First-principles data

According to r²SCAN, an O atom (bonded to 3 In; 2.74 Å from the defect) at an O vacancy holding one H (charge -1; as H on metal; the missing O was bonded to 2 In and 2 Zn; nearest metals Zn at 1.7 Å, In at 1.9 Å, Zn at 2.2 Å, In at 2.4 Å and Zn at 3.3 Å) in amorphous 3:1:1 indium-gallium-zinc oxide (remark: such values missed their lab check; a learned potential made the glass; it may ionize in a larger cell; metals trap two of the electrons, and in HSE06 such forms are almost never as stable as charge +1) has a ¹⁷O C_Q of 4.72 MHz and an asymmetry parameter η of the electric field gradient tensor of 0.39.

At the LAK on r²SCAN geometries level, an O atom (bonded to 2 Ga and 1 Zn; 3.63 Å from the defect) at an O vacancy holding one H (charge -1; as H on metal; the missing O was bonded to 2 Ga and 1 Zn; nearest metals Ga at 1.8 Å, Ga at 1.9 Å, Ga at 3.1 Å, Ga at 3.1 Å and Zn at 3.3 Å) in amorphous gallium zinc oxide with an atomic Ga:Zn ratio of 2:1 (remark: such values missed their lab check; a learned potential made the glass; metals trap two of the electrons) shows a ¹⁷O C_Q of 4.66 MHz.

According to r²SCAN, an O atom (bonded to 1 In and 2 Ga; 2.72 Å from the defect) at an O vacancy (charge 0; the missing O was bonded to 1 In, 1 Ga and 1 Zn; nearest metals In at 1.8 Å, Ga at 2.0 Å, Zn at 2.2 Å, In at 3.3 Å and In at 3.5 Å) in amorphous In-Ga-Zn oxide (In:Ga:Zn = 2:3:1) (remark: such values missed their lab check; a learned potential made the glass; includes a lasting rearrangement of the glass) has a ¹⁷O C_Q of 5.30 MHz and an asymmetry parameter η of the electric field gradient tensor of 0.31.

At the r²SCAN level, an O atom (bonded to 3 Ga and 1 Zn; 3.37 Å from the defect) at an O vacancy holding one H (charge +1; as H on metal; the missing O was bonded to 2 Ga and 2 Zn; nearest metals Ga at 1.8 Å, Ga at 2.1 Å, Zn at 2.4 Å, Zn at 2.4 Å and Zn at 3.5 Å) in amorphous gallium zinc oxide with an atomic Ga:Zn ratio of 1:1 (remark: such values missed their lab check; a learned potential made the glass) shows a ¹⁷O C_Q of 3.04 MHz and an asymmetry parameter η of the electric field gradient tensor of 0.71.

At the LAK on r²SCAN geometries level, an O atom (bonded to 3 Ga; 1.94 Å from the defect) at interstitial H (charge -1; as a hydroxyl; nearest metals Ga at 2.5 Å, Ga at 2.5 Å, Ga at 2.8 Å, Ga at 2.9 Å and Ga at 3.1 Å) in Ga2O3 (amorphous) (remark: such values missed their lab check; a learned potential made the glass; metals trap two of the electrons) shows a ¹⁷O C_Q of 4.61 MHz.

At the r²SCAN level, an O atom (bonded to 2 Ga and 1 Zn; 3.22 Å from the defect) at interstitial H (charge -1; as a hydroxyl; nearest metals Ga at 2.5 Å, Zn at 2.5 Å, Ga at 2.6 Å, Ga at 2.7 Å and Ga at 2.9 Å) in amorphous Ga-Zn oxide (Ga:Zn = 5:1) (remark: such values missed their lab check; a learned potential made the glass; metals trap two of the electrons) shows a ¹⁷O C_Q of 5.60 MHz and an asymmetry parameter η of the electric field gradient tensor of 0.52.

At the LAK on r²SCAN geometries level, an O atom (of a hydroxyl; neighbours Ga at 1.87 Å (which has 4 O), Ga at 1.96 Å (6 O); H at 0.976 Å; 0.98 Å from the defect) at interstitial H (charge +1; as a hydroxyl; nearest metals Ga at 2.4 Å, Ga at 2.5 Å, In at 3.0 Å, Ga at 3.2 Å and Ga at 3.3 Å) in amorphous indium gallium oxide with an atomic In:Ga ratio of 1:2 (remark: such values missed their lab check; a learned potential made the glass; includes a lasting rearrangement of the glass) shows a ¹⁷O C_Q of 6.56 MHz and an asymmetry parameter η of the electric field gradient tensor of 0.79.

According to r²SCAN, an O atom (bonded to 2 In and 1 Ga; to 3 In without the defect; 3.32 Å from the defect) at interstitial H (charge +1; as a hydroxyl; nearest metals Zn at 2.4 Å, Zn at 2.4 Å, In at 2.6 Å, Ga at 2.7 Å and In at 2.9 Å) in amorphous 5:1:6 indium-gallium-zinc oxide (remark: such values missed their lab check; a learned potential made the glass) has a ¹⁷O C_Q of 4.75 MHz and an asymmetry parameter η of the electric field gradient tensor of 0.53.